Calculated properties

## Pt<sub>13</sub>Ag<sub>3</sub> in Amm2, Au-for-Ag substitution (Au<sub>Ag</sub>) (next to 1 Ag and 11 Pt), substituted fraction x = 1/6
OFR2 results
mean density of states in a window of roughly ±0.4 eV centred on E<sub>F</sub>: 1.248 states/eV per atom

## Nb<sub>4</sub>InGaC<sub>2</sub> in P-6m2, neutral C vacancy defect (Vac<sub>C</sub>), calculated in a cell of 32 atoms
HSE12s results
mean density of states in a window of roughly ±0.4 eV centred on E<sub>F</sub>: 0.388 states/eV per atom

## Mg<sub>3</sub>RhZn<sub>8</sub> in R3m
HSE06 results
remark: doubtful
mean density of states in a window of roughly ±0.4 eV centred on E<sub>F</sub>: 0.176 states/eV per atom

## HfPtSi<sub>2</sub> in Pmn2<sub>1</sub>
LAK results
mean density of states in a window of roughly ±0.4 eV centred on E<sub>F</sub>: 0.313 states/eV per atom

## PtPdAl in Pnma
SCAN results
mean density of states in a window of roughly ±0.4 eV centred on E<sub>F</sub>: 0.329 states/eV per atom

## SrAuCuGe<sub>2</sub> in I-4m2
optB88-vdW results
mean density of states in a window of roughly ±0.4 eV centred on E<sub>F</sub>: 0.324 states/eV per atom

## Sb<sub>3</sub>Se<sub>2</sub> in R-3m
LDA results
mean density of states in a window of roughly ±0.4 eV centred on E<sub>F</sub>: 0.521 states/eV per atom

## Ba<sub>7</sub>BiSb<sub>2</sub>O<sub>2</sub> in I4/mmm
GAM results
mean density of states in a window of roughly ±0.4 eV centred on E<sub>F</sub>: 0.499 states/eV per atom

## TiTa<sub>2</sub>AlC<sub>2</sub> in P6<sub>3</sub>/mmc, Sn-for-Al substitution (Sn<sub>Al</sub>), substituted fraction x = 1/8
BEEF-vdW results
mean density of states in a window of roughly ±0.4 eV centred on E<sub>F</sub>: 0.295 states/eV per atom

## Ca<sub>2</sub>Pt<sub>3</sub>InAl<sub>4</sub> in P-4m2, Zn-for-In substitution (Zn<sub>In</sub>), substituted fraction x = 1/4
r2SCAN results
mean density of states in a window of roughly ±0.4 eV centred on E<sub>F</sub>: 0.444 states/eV per atom

## CrTi3C3N in Cm
WC results
mean density of states in a window of roughly ±0.4 eV centred on E<sub>F</sub>: 0.317 states/eV per atom
maximum spin magnetic moment on a single atom: 1.885 μ_B

## Pd8Au2Te in C2/m
PBEsol results
mean density of states in a window of roughly ±0.4 eV centred on E<sub>F</sub>: 0.910 states/eV per atom

## PtAg5 in P-6m2, Cu substituting for Ag (site 2 of 3), 1 in 20
HSE12s results
remark: doubtful
mean density of states in a window of roughly ±0.4 eV centred on E<sub>F</sub>: 0.285 states/eV per atom

## Au4InSn2 in Pbam, Ag substituting for Au (next to 2 Au, 2 In and 3 Sn), 1 in 16
r2SCAN+D3(BJ) results
remark: doubtful
mean density of states in a window of roughly ±0.4 eV centred on E<sub>F</sub>: 0.295 states/eV per atom

## Y6RuGa2 in P31m, neutral Y vacancy (12-fold site), 27-atom cell
r2SCAN results
remark: doubtful: the average over energy may be far from the value at the Fermi level itself, and can even change the other way
mean density of states in a window of roughly ±0.4 eV centred on E<sub>F</sub>: 0.894 states/eV per atom

## orthorhombic NbWTi₂O₈ in #35, neutral vacant O site (VO) (site 4 of 4), cell size N_atoms = 24
HSE06 results
mean density of states in a window of roughly ±0.4 eV centred on E<sub>F</sub>: 0.261 states/eV per atom